Computed values

With PBEsol+DMFT, we obtain for Rh2PdZn3 (P4/mmm) (+1% biaxial strain in the (100) plane) a largest long-lived d-shell local moment in the paramagnetic state of 0.072 μB, an instantaneous d-shell moment (maximum over sites) of 1.044 μB and a mass enhancement factor of 1.131.